Stillinger-Weber (force field) run on Cd4SSe2Te (R3m) finished: c44 = 26.91 GPa, ν_H = 0.266, aggregate compressional wave velocity V_P = 3.974 km s⁻¹, aggregate shear-wave velocity V_S = 2.246 km s⁻¹, elastic-constant Debye temperature T_D = 243.8 K